Calculated properties

Crystal & Symmetry & Functional & Result \\
\hline
GaAlTeO6 & P-421m, no. 113 & SevenNet-l3i5 (machine-learned potential) & shear modulus (Hill average) 107.6 GPa; Young's modulus (Hill average) 270.1 GPa; elastic constant C11 248.9 GPa; elastic constant C12 136.2 GPa; elastic constant C13 126.7 GPa; elastic constant C33 404.0 GPa \\
MgCdZn2O4 & P3m1, no. 156 & SevenNet-l3i5+D3(BJ) (machine-learned potential) & shear modulus (Hill average) 31.24 GPa; Young's modulus (Hill average) 86.25 GPa; elastic constant C11 161.1 GPa; elastic constant C12 98.00 GPa; elastic constant C13 94.15 GPa; elastic constant C33 192.2 GPa \\
ScGaO3 & C2/m, no. 12 & SevenNet-0 (machine-learned potential) & shear modulus (Hill average) 59.44 GPa; Young's modulus (Hill average) 155.9 GPa; highest zone-centre vibration of the computed cell 689.3 cm⁻¹ \\
Zn2NCl & R3m, no. 160 & PET-OMat-S+D3(BJ) (machine-learned potential) & shear modulus (Hill average) 13.03 GPa; Young's modulus (Hill average) 35.80 GPa; elastic constant C11 133.6 GPa; elastic constant C12 66.03 GPa; elastic constant C13 13.59 GPa; elastic constant C33 49.09 GPa \\
Al4AsP3 & P-43m, no. 215 & PET-OMAD-S+D3(BJ) (machine-learned potential) & shear modulus (Hill average) 40.17 GPa; Young's modulus (Hill average) 103.8 GPa; highest zone-centre vibration of the computed cell 434.4 cm⁻¹; energy of mixing from AlAs and AlP in the F-43m structure 3.479 meV/atom; Poisson's ratio (Hill average) 0.292; Vickers hardness (empirical estimate) 6.066 GPa \\
La3YTa2Nb2O16 & C2, no. 5 & MACE-MPA-0 (machine-learned potential) & shear modulus (Hill average) 50.60 GPa; Young's modulus (Hill average) 133.3 GPa; highest zone-centre vibration of the computed cell 770.1 cm⁻¹; energy of mixing from La2TaNbO8 and Y2TaNbO8 in the C2 structure 7.440 meV/atom; Poisson's ratio (Hill average) 0.317; longitudinal speed of sound in a polycrystal 5.364 km/s \\
HfTiSbP & P63mc & PET-OMat-S (machine-learned potential) & shear modulus (Hill average) 68.10 GPa; Young's modulus (Hill average) 170.7 GPa; elastic constant C11 177.0 GPa; elastic constant C12 70.98 GPa; elastic constant C13 88.00 GPa; elastic constant C33 195.1 GPa \\
CdGeN2 & P3m1, no. 156 & PET-OMat-S (machine-learned potential) & shear modulus (Hill average) 45.85 GPa; Young's modulus (Hill average) 121.2 GPa; elastic constant C11 157.8 GPa; elastic constant C12 74.50 GPa; elastic constant C13 77.45 GPa; elastic constant C33 275.9 GPa \\
In4AlB3Sb4As4 & Imm2, no. 44 & PET-OMat-S (machine-learned potential) & shear modulus (Hill average) 21.22 GPa; Young's modulus (Hill average) 56.57 GPa; highest zone-centre vibration of the computed cell 530.1 cm⁻¹ \\
Hf3C2N & Immm, no. 71 & PET-OMat-S (machine-learned potential) & shear modulus (Hill average) 178.6 GPa; Young's modulus (Hill average) 431.8 GPa; highest zone-centre vibration of the computed cell 635.5 cm⁻¹; energy of mixing from HfN and HfC in the Fm-3m structure -71.92 meV/atom; Poisson's ratio (Hill average) 0.209; longitudinal speed of sound in a polycrystal 6.120 km/s \\
FePt2Ni2 & R-3m, no. 166 & EAM (force field) & shear modulus (Hill average) 53.80 GPa; Young's modulus (Hill average) 146.1 GPa; elastic constant C11 257.8 GPa; elastic constant C12 138.9 GPa; elastic constant C13 116.7 GPa; elastic constant C33 274.9 GPa \\
PbHg2Zn3Se6 & Cm & PET-MAD-S 1.6 (machine-learned potential) & shear modulus (Hill average) 10.73 GPa; Young's modulus (Hill average) 28.82 GPa; highest zone-centre vibration of the computed cell 213.2 cm⁻¹; Poisson's ratio (Hill average) 0.342; longitudinal speed of sound in a polycrystal 2.604 km/s; transverse speed of sound in a polycrystal 1.275 km/s \\
Cd4ZnHgSSe5 & P1 & Stillinger-Weber (force field) & shear modulus (Hill average) 30.33 GPa; Young's modulus (Hill average) 77.22 GPa; highest zone-centre vibration of the computed cell 360.1 cm⁻¹; energy of mixing from Cd4Hg2SSe5 and Cd4Zn2SSe5 in the Cm structure 0.019 meV/atom; Poisson's ratio (Hill average) 0.273; longitudinal speed of sound in a polycrystal 4.028 km/s \\
BiSb3Se6 & Cm, no. 8 & MACE-MPA-0+D3(BJ) (machine-learned potential) & shear modulus (Hill average) 16.29 GPa; Young's modulus (Hill average) 42.49 GPa; Poisson's ratio (Hill average) 0.304 \\
MgZnSnGeO6 & R3, no. 146 & SevenNet-l3i5 (machine-learned potential) & shear modulus (Hill average) 57.55 GPa; Young's modulus (Hill average) 151.1 GPa; elastic constant C11 278.7 GPa; elastic constant C12 121.7 GPa; elastic constant C13 61.63 GPa; elastic constant C33 197.5 GPa \\
Sn2Si3Ge5C10 & C2 & MACE-MPA-0 (machine-learned potential) & shear modulus (Hill average) 102.2 GPa; Young's modulus (Hill average) 256.5 GPa; highest zone-centre vibration of the computed cell 726.5 cm⁻¹; energy of mixing from SnSi4C5 and SnGe4C5 in the I-4m2 structure 18.79 meV/atom; Poisson's ratio (Hill average) 0.255; Vickers hardness (empirical estimate) 15.43 GPa \\
FeNiF4 & Cmmm, no. 65 & PET-OMat-S (machine-learned potential) & shear modulus (Hill average) 37.21 GPa; Young's modulus (Hill average) 99.33 GPa \\
Ti3Nb2N5 & I4/mmm, no. 139 & PET-OMAD-S (machine-learned potential) & shear modulus (Hill average) 150.1 GPa; Young's modulus (Hill average) 381.9 GPa; elastic constant C11 474.1 GPa; elastic constant C12 252.4 GPa; elastic constant C13 130.3 GPa; elastic constant C33 544.0 GPa \\
In5P3As2 & I-4m2, no. 119 & SevenNet-0 (machine-learned potential) & shear modulus (Hill average) 24.55 GPa; Young's modulus (Hill average) 63.72 GPa; elastic constant C11 89.99 GPa; elastic constant C12 33.49 GPa; elastic constant C13 38.43 GPa; elastic constant C33 73.36 GPa \\
TbYZr2Ru4Cu4 & P3m1 & PET-OMat-S (machine-learned potential) & shear modulus (Hill average) 27.35 GPa; Young's modulus (Hill average) 76.58 GPa; elastic constant C11 176.1 GPa; elastic constant C12 125.5 GPa; elastic constant C13 95.16 GPa; elastic constant C33 172.8 GPa \\
Sc3InGa4N8 & P1 & PET-MAD-S 1.6 (machine-learned potential) & shear modulus (Hill average) 64.57 GPa; Young's modulus (Hill average) 170.3 GPa; highest zone-centre vibration of the computed cell 663.9 cm⁻¹; energy of mixing from InGaN2 and ScGaN2 in the Cm structure 13.06 meV/atom; Poisson's ratio (Hill average) 0.319; longitudinal speed of sound in a polycrystal 6.879 km/s \\
NiZnSn2 & P-3m1 & PET-OMat-S (machine-learned potential) & shear modulus (Hill average) 30.99 GPa; Young's modulus (Hill average) 81.64 GPa; elastic constant C11 113.1 GPa; elastic constant C12 57.96 GPa; elastic constant C13 47.72 GPa; elastic constant C33 137.9 GPa \\
AlInO3 & R32, no. 155 & SevenNet-l3i5+D3(BJ) (machine-learned potential) & shear modulus (Hill average) 87.49 GPa; Young's modulus (Hill average) 228.6 GPa; elastic constant C11 347.0 GPa; elastic constant C12 172.0 GPa; elastic constant C13 118.6 GPa; elastic constant C33 282.8 GPa \\
Ba3Zr2SnO9 & P-3m1, no. 164 & MACE-MPA-0 (machine-learned potential) & shear modulus (Hill average) 83.61 GPa; Young's modulus (Hill average) 209.9 GPa; highest zone-centre vibration of the computed cell 724.0 cm⁻¹; energy of mixing from BaSnO3 and BaZrO3 in the Pm-3m structure -13.99 meV/atom; Poisson's ratio (Hill average) 0.255; longitudinal speed of sound in a polycrystal 6.371 km/s \\